DFT results

Sc substituting for Ba in BaTiO3 (space group P21/m) (1 in 6) was studied in hybrid DFT (HSE06), where its average nearest-neighbor distance at the 5-coordinate dopant site equals 2.073 Å and its ΔV_atom/V_atom equals -5.072 %.

Within DFT (r2SCAN), a La dopant on an Y site (La_Y) (5-fold site) in Y4C5 (space group Pbam, No. 55) (on 1 of 16 sublattice sites) (remark: doubtful: the cells may differ in a second way, such as a distortion that only some of them made, so their differences needn't come from the stated change) is found to have an average nearest-neighbor distance at the 5-coordinate dopant site of 2.656 Å.

A N dopant on an O site (N_O) in CaO (calcia) (space group P63/mmc, No. 194) (on 1 of 16 sublattice sites) was studied in DFT (r2SCAN), where its average nearest-neighbor distance at the 5-coordinate dopant site equals 2.382 Å and its ΔV_atom/V_atom equals 0.794 %.

A Sn dopant on a Hf site (Sn_Hf) (next to 1 C and 4 N) in Hf8C3N4 (space group C2/m, No. 12) (on 1 of 16 sublattice sites) was studied in DFT (r2SCAN) (remark: doubtful: the result may have an error that comes from the set-up or the analysis), where its average nearest-neighbor distance at the 5-coordinate dopant site equals 2.562 Å.

A Ti dopant on an Y site (Ti_Y) (5-fold site) in Sc2Y2La2O9 (space group Cm, No. 8) (on 1 of 4 sublattice sites) was studied in DFT (r2SCAN), where its average nearest-neighbor distance at the 5-coordinate dopant site equals 1.919 Å and its ΔV_atom/V_atom equals 4.878 %.

Pd substituting for Rh in Sr2Rh2Ga3 (space group C2/m) (1 in 8) was studied in DFT (r2SCAN), where its average nearest-neighbor distance at the 5-coordinate dopant site equals 2.613 Å and its ΔV_atom/V_atom equals 0.520 %.

An In dopant on a Tl site (In_Tl) in TaTl3S3Se (space group R3m, No. 160) (on 1 of 12 sublattice sites) was studied in hybrid DFT (HSE06) (remark: doubtful: the result may have an error that comes from the set-up or the analysis), where its average nearest-neighbor distance at the 5-coordinate dopant site equals 3.251 Å.

A Ba dopant on a Rb site (Ba_Rb) (5-fold site) in RbSO2H (space group C2/m, No. 12) (on 1 of 8 sublattice sites) was studied in hybrid DFT (HSE06) (remark: doubtful: the result may have an error that comes from the set-up or the analysis), where its average nearest-neighbor distance at the 5-coordinate dopant site equals 2.892 Å.